Calculated properties

## polar Pca2₁ phase of ZrO2 with 3.12 cat.% Y and Cl on 1.56% of anion sites, stress-free boundary conditions, one quasirandom Zr31YO63Cl simulation cell, whole-cell polarization switching that swaps polar and spacer layers
PBEsol results
remark: not checked against measurements; another path to the same state is lower
ferroelectric switching barrier: 96.6 meV per formula unit

## zinc-blende GaAs (F-43m), Te on As's site next to a vacancy of As, net spin 1 μB at charge +1 and 0 μB at charge 0
HSE06 results
remark: one charge is never the lowest (negative U); one vibration describes it poorly; from an extrapolated curve; such values missed their lab check
Huang–Rhys factor in charge state +1, starting from the geometry of charge state 0: 50

## thermal ALD of W on W(110) from WH2Cp2, then O2, then H2, doses: 10 Pa for 2 s then 100 Pa for 10 s then 100 Pa for 10 s, with 5 s purges
a mean-field microkinetic model on optB88-vdW//rev-vdW-DF2 (worse than guessing on published processes) results
remark: this model missed its lab check; the precursor already loosens a ligand as it lands; the model has no sink for the precursor's carbon, so any that stays limits growth; saturation is unsure, as dense layers rebuild the surface
bottom of the ALD process temperature window, scan of 50–400 °C: 300 °C

## gallium zinc oxide (amorphous, 5 Ga per 1 Zn), O atom (bonded to 3 Ga; 2.84 Å from the defect) at interstitial H (charge -1; as H on metal; nearest metals Ga at 1.6 Å, Zn at 2.2 Å, Zn at 2.8 Å, Ga at 2.9 Å and Ga at 3.0 Å)
HSE06 on r²SCAN geometries results
remark: such values missed their lab check; a learned potential made the glass; usually not the lowest form at this charge
C_Q(¹⁷O): 6.23 MHz

## H2 on the GaN(0001) surface with 3/4 ML NH2 and 1/4 ML NH3 on the top Ga atoms, adsorbed without dissociation, 0.95/nm²
RPBE-D3//r²SCAN+rVV10 results
remark: not checked against measurements; the slab has an unscreened polarization field
adsorbate binding energy E_b (more negative = stronger binding): -0.07 eV

## clean (110) surface of AlAs, neutral Ga atom on Al's site, cell cross-section 1.36 nm² parallel to the surface
r²SCAN+rVV10 results
Bader atomic charge of Ga in layer 1: 0.69 e
q_Bader(Ga), second atomic layer: 0.74 e
Bader charge of the Ga atom in the third atomic layer: 0.77 e
q_Bader(Ga), fourth atomic layer: 0.79 e
Bader charge of Ga in the sixth atomic layer: 0.79 e

## Ta5N6 (P63/mcm), Co on Ta's site, the lowest of the inequivalent sites
RPBE on r²SCAN geometries results
remark: not checked against measurements
Co impurity formation energy, referenced to bulk Co and bulk Ta: 1.38 eV

## hydroxyl-terminated hexagonal La2O3(0001) with a surface OH density of 10.0 nm⁻², band of the O-H stretch of OH bonded to three La (3 modes per cell) at the reacting site before the step O-H* + HfCl4 → O-HfCl3* + HCl, cell covering 1.2 square nanometres
rev-vdW-DF2 results
remark: such values missed their lab check in r2SCAN+rVV10; one of several forms of this termination
intensity-weighted harmonic frequency ΣI_iω_i/ΣI_i: 3689 1/cm

## InGaZnO4 in a low-density amorphous state at 5.53 g/cm³, O atom (of a hydroxyl; neighbours Ga at 1.95 Å (which has 4 O), Zn at 1.98 Å (4 O); H at 1.002 Å; 1.0 Å from the defect) at interstitial H (charge +1; as a hydroxyl; nearest metals Ga at 2.3 Å, Zn at 2.3 Å, Zn at 2.7 Å, Ga at 2.8 Å and In at 3.0 Å), broadened by 1 eV, energy scale aligned to the experimental peak of ZnO
r²SCAN with half a core hole results
remark: such values missed their lab check; a learned potential made the glass
leading-edge position of the O K-edge XAS at σ_abs = 0.25 Mb: 533.44 eV
centre of gravity of the oxygen K-edge X-ray absorption spectrum over 528–548 eV: 540.04 eV
E_peak (O K-edge XAS, peak 1 of 2): 537.3 eV
O K-edge NEXAFS peak energy (2nd peak out of 2): 540.5 eV

## N1 Ta1 (P-62m), sulfur interstitial defect, kick-out configuration with S on the N site, in equilibrium with 1 bar S2, provided no compound precipitates
r²SCAN+rVV10 on rescaled r²SCAN geometries results
remark: not checked against measurements; the small cell strains the interstitial, raising its energy
log10 of the sulfur solubility (atoms per host atom) at 100 °C: -55.5
log10 of the sulfur solubility (atoms per host atom) at 400 °C: -33.0
log10 of the sulfur solubility (atoms per host atom) at 800 °C: -22.5

## indium gallium oxide (amorphous, 1 In per 5 Ga), Ga atom (bonded to 4 O; to 5 O without the defect; 2.65 Å from the defect) at an O vacancy (charge +2; the missing O was bonded to 3 Ga; nearest metals Ga at 2.1 Å, Ga at 2.3 Å, Ga at 2.7 Å, Ga at 2.7 Å and Ga at 3.8 Å)
LAK on r²SCAN geometries results
remark: such values missed their lab check; a learned potential made the glass
⁷¹Ga quadrupolar coupling constant C_Q: 20.8 MHz

## beta-Ga2O3 (C2/m), Li on Ga's site next to S on O's site, charge +1, spin 1/2, on the Ga site with 4 O at a mean 1.84 Å and the O site with 3 Ga at a mean 1.91 Å, about C1 symmetry, nucleus: Ga with 5 O at 1.93 to 2.07 Å and 1 S at 2.38 Å, 2.38 Å from the atom with the most spin
HSE06 results
remark: this charge is never the stable one; the isotropic part lacks core polarization
isotropic hyperfine parameter a(⁶⁹Ga): -52.8 MHz
⁶⁹Ga anisotropic hyperfine parameter b (A∥ = a + 2b): -1.24 MHz

## ordered Hf0.5Zr0.5O2 (Pc), yttrium-hydrogen pair (Y_Hf–H_i), polar orthorhombic phase, Hf and Zr in alternate (001) planes, charge -1, spin 1/2, about C1 symmetry, nucleus: Y with 7 O at 2.16 to 2.38 Å and 1 H at 2.41 Å, part of the defect, 3.39 Å from the atom with the most spin
HSE06 results
remark: hardly checked against measurements for such a metal; this charge is never the stable one; the isotropic part lacks core polarization
smallest-magnitude principal value of the ⁸⁹Y hyperfine tensor: 0.64 MHz
intermediate-magnitude principal component of A(⁸⁹Y): 2.22 MHz
largest-magnitude principal value of the ⁸⁹Y hyperfine tensor: 2.45 MHz

## β-Si3N4(0001) covered with NH2 (6.0 nm⁻²) and NH (6.0 nm⁻²), band of the antisymmetric N-H stretch of weakly hydrogen-bonded NH2 bonded to Si (one mode per cell) at the reacting site before the step N-H* + SiCl4 → N-SiCl3* + HCl, cell covering 1.5 square nanometres
PBEsol results
mean bond distance of the stretching bonds: 1.023 Å

## the aqueous cleavage of the Hf-O bond of Hf(OH)3-OHf(OH)3 (a cluster model of HfO2) by water, 2 further explicit waters, in pure water, hydrolysis
ωB97M-V/SMD//B3LYP-D4 results
remark: this method missed its lab check; the metal has fewer neighbors than in many solids, so may react far more easily than its film; the metal may hold too few waters; ωB97M-V's barriers on metals are below measured ones; forms with a further bridge, which can be much lower, were left out
ΔE‡_elec(gas) contribution to ΔG‡ (25 °C): 75.9 kJ/mol
implicit-solvent correction to the activation free energy at 25 °C: -20.4 kJ/mol
vibrational zero-point term in the activation Gibbs energy at T = 25 °C: -3.3 kJ/mol
thermal correction to ΔH‡ at 25 °C (ZPE not included): -1.7 kJ/mol
−TΔS‡ at 25 °C: 2.8 kJ/mol

## wurtzite AlN (P63mc), Se on N's site, charge 0, spin 1/2, about Cs symmetry, nucleus: Al with 4 N at 1.90 to 1.92 Å and 1 Al at 2.64 Å, 2.64 Å from the atom with the most spin, mean of 2 alike
r²SCAN on HSE06 geometries results
²⁷Al C_Q: 2.25 MHz
site spin magnetisation (Voronoi-cell integration): 0.107 electrons

## dissociation of adsorbed SiHCl3 into adsorbed SiHCl2 and Cl on Ni/Si-terminated NiSi(010) (b < a < c setting)
harmonic transition-state theory on rev-vdW-DF2 results
remark: this method missed its lab check on barriers
log10 k_fwd (s⁻¹) at 200 °C: 10.0
log10 k_fwd (s⁻¹) at 300 °C: 10.5
log10 k_fwd (s⁻¹) at 400 °C: 10.8
log10 of the reverse rate constant in s⁻¹ at 300 °C, per site at unit coverages: 4.9
log₁₀ of the surface reaction probability per collision from the gas phase at 300 °C: 0.0

## amorphous In-Ga oxide (In:Ga = 1:2), H atom (neighbours Ga at 1.54 Å (which has 4 O), In at 2.12 Å (4 O); nearest O at 2.13 and 2.60 Å) at an O vacancy with two H 3.5 and 4.1 Å away (charge 0; as two H on metals; the missing O was bonded to 1 In and 2 Ga; the metals nearest to the vacant site are Ga at 2.0 Å, In at 2.0 Å, Ga at 2.3 Å, In at 3.0 Å and In at 3.5 Å)
r2SCAN results
remark: such values missed their lab check, which had only other elements; a learned potential made the glass
²H quadrupolar coupling constant (C_Q): 0.084 MHz
quadrupolar asymmetry parameter η_Q: 0.18

## bilayer of GaSe-type In2SSe (Se-In-In-S from the bottom) on GaSe-type In2SSe (S-In-In-Se from the bottom) in AbbA AccA stacking, site order: bottom to top, uppercase = anion
rev-vdW-DF2 results
remark: not checked against measurements; sensitive to the choice of valence shells
energy vs. the AbbA BaaB stacking: 78.52 meV per unit cell
interlayer distance between facing atomic planes: 3.744 Å

## α-quartz SiO2 (P3221), C on Si's site next to Ge on Si's site, net spin 0 μB at charge 0 and 1 μB at charge -1
r2SCAN results
remark: one charge is never the lowest (negative U); one vibration describes it poorly; from an extrapolated curve; such barriers missed their lab check, and real ones can be far lower
electron capture barrier E_b (classical, CCD, initial charge state q = 0): 0.31 eV
Marcus barrier for conduction-band electron capture by the 0 charge state: 0.26 eV
Marcus-theory energy barrier to hole capture, initial charge -1: 0.93 eV

## cubic ZnS (F-43m) doped with I on 3.12% of the S sites (8.0×10²⁰ cm⁻³), non-SOC calculation, ordered array of neutral impurities, host at its undoped r2SCAN lattice constants
TASK on r²SCAN geometries results
remark: the same calculation in HSE06 missed its lab check
computed bandgap shift upon doping, measured between the host-like band edges: -0.105 eV

## monoclinic HfO2 (P21/c), In on Hf's site next to interstitial H, net spin 1 μB at charge -1 and 0 μB at charge -2, in a metastable form at charge -2
r2SCAN results
remark: one charge is never the lowest (negative U); the pair isn't bound at some charges; one charge would lose its carrier to a band; such energies were too low in their lab check
vertical optical ionization energy, electron to the conduction band, initial charge state -2: 0.27 eV

## amorphous mixed oxide of indium, gallium and zinc in the atomic proportions 1:3:2, Zn atom (bonded to 5 O; 3.56 Å from the defect) at interstitial H (charge -1; as H on metal; nearest metals Zn at 1.7 Å, Zn at 1.7 Å, Ga at 2.6 Å, Ga at 3.0 Å and Zn at 3.6 Å)
LAK on r²SCAN geometries results
remark: such values missed their lab check; a learned potential made the glass; usually not the lowest form at this charge
C_Q(⁶⁷Zn): -19.9 MHz

## (111)-oriented silicon with hydrogen surface termination outside the reaction site, band of the antisymmetric Si-H stretch of SiH3 bonded to Si (4 modes per cell) at the reacting site after the step Si2H6(g) → SiH3* + SiH3* (at two neighbouring top atoms (bare Si and bare Si)), cell covering 1.2 square nanometres
PBEsol results
remark: not checked against measurements; the product may have lower forms
IR intensity per cell with the field normal to the surface: 0.6 km/mol